DFT results

Calculations on AlOSc₂Ti (P4/mmm, #123) with OFR2 yield a V/N of 15.5 Å³ per atom.